First-principles data

Compound, Symmetry, Theory, Mixing energy relative to CsCl3 and CsI3 in the R-3m structure [meV atom⁻¹]
CsI2Cl, #166, PET-OMat-S (machine-learned potential), 98.71